crystal  space group  theory  remark  relaxation-time-normalized electrical conductivity of the undoped crystal parallel to the a axis at 300 K [×10¹⁸ per Ω m s]  relaxation-time-normalized electrical conductivity of the undoped crystal parallel to the a axis at 600 K [×10¹⁸ per Ω m s]  relaxation-time-normalized electrical conductivity of the undoped crystal parallel to the a axis at 900 K [×10¹⁸ per Ω m s]  intrinsic b-axis conductivity per unit relaxation time (σb/τ) at T = 300 K [×10¹⁸ per Ω m s]  intrinsic b-axis conductivity per unit relaxation time (σb/τ) at T = 600 K [×10¹⁸ per Ω m s]  intrinsic b-axis conductivity per unit relaxation time (σb/τ) at T = 900 K [×10¹⁸ per Ω m s]
SrAu2P4  Fddd  r2SCAN + spin-orbit coupling  The undoped crystal's own electrons and holes change the coefficient by 10 μV/K or more up to 10¹⁸ per cm³ at 300 K, up to 10¹⁹ at 600 K and up to 10²⁰ at 900 K, and the second set's often at heavier doping and lower temperature too. Those values hang on the gap, and on giving electrons and holes the same relaxation time. r2SCAN usually makes a gap too narrow. HSE06 gives these bands a gap of 0.45 eV  0.13  2.5  8.5  0.076  1.6  5.7